First-principles data

According to transition-state theory on optB88-vdW//r2SCAN+rVV10, the reaction OMe* + aniline → NHPh* + MeOH on α-cristobalite SiO2(101) with 4.9 OCH3 per nm² (1.63 nm² cell, gas at 10 Pa) (remark: r2SCAN+rVV10 missed its lab check on sticking probabilities) has a log10 of the net rate per site in s⁻¹, ignoring competing reactions (150 °C) of -16.8, a log10 of the net rate per site in s⁻¹, ignoring competing reactions (250 °C) of -14.0, a log10 of the net rate per site in s⁻¹, ignoring competing reactions (350 °C) of -12.1 and a log10 of the net rate per site in s⁻¹, ignoring competing reactions (450 °C) of -10.7.

According to transition-state theory on rev-vdW-DF2//r2SCAN+rVV10, the reaction MoO2Br2 → MoO2Br* + Br* on amorphous HfO₂ surface with an OH density of 6.7 nm⁻² (1.19 nm² supercell, gas pressure 10 Pa) (remark: this method missed its lab check on sticking probabilities; a lower path may exist; one patch of a glass that a learned potential made; other bonds change too; the product can fall back, so it assumes a further step that takes 1 s; the saddle may be that of another motion; with estimated vibrations) has a log10 of the net rate per site in s⁻¹, ignoring competing reactions (150 °C) of -1.7, a log10 of the net rate per site in s⁻¹, ignoring competing reactions (250 °C) of -1.8, a log10 of the net rate per site in s⁻¹, ignoring competing reactions (350 °C) of -3.6 and a log10 of the net rate per site in s⁻¹, ignoring competing reactions (450 °C) of -5.0.

According to transition-state theory on optB88-vdW//r2SCAN+rVV10, the reaction [C2H3O2]* + HfCp(NMe2)3 → NMe2* + [C2H3O2]Hf(C5H5)(NMe2)2* (HfCp(NMe2)3 = (cyclopentadienyl)tris(dimethylamido)hafnium) at a full inhibitor layer of acetic acid (bound by AcOH → C2H3O2* + ½ H2; 7.6 per nm²), less one molecule per cell, on bare Ru(0001) slab (1.57 nm² supercell, gas pressure 10 Pa) (remark: not checked against measurements; from a constrained structure, not a true saddle; the final products' energy is unknown; with estimated vibrations) has a log10 of the net rate per site in s⁻¹, ignoring competing reactions (150 °C) of -45.0, a log10 of the net rate per site in s⁻¹, ignoring competing reactions (250 °C) of -37.7 and a log10 of the net rate per site in s⁻¹, ignoring competing reactions (350 °C) of -32.7.

At the transition-state theory on r2SCAN+rVV10 level, the reaction [CH3O3S]* + MoCl5 → Cl* + [CH3O3S]MoCl4 at a full inhibitor layer of methanesulfonic acid (bound by MeSO3H + OH* → CH3SO3* + H2O; 3.6 per nm²), less one molecule per cell, on amorphous Al₂O₃ surface with an OH density of 7.2 nm⁻² (1.11 nm² supercell, gas pressure 10 Pa) (remark: not checked against measurements; from a constrained structure, not a true saddle; in the adsorbed product the ligand only bridges to the surface; one patch of a glass that a learned potential made; the slab has a lower form; with estimated vibrations) shows a log10 of the net rate per site in s⁻¹, ignoring competing reactions (250 °C) of -0.3, a log10 of the net rate per site in s⁻¹, ignoring competing reactions (400 °C) of 0.4 and a log10 of the net rate per site in s⁻¹, ignoring competing reactions (550 °C) of 0.4.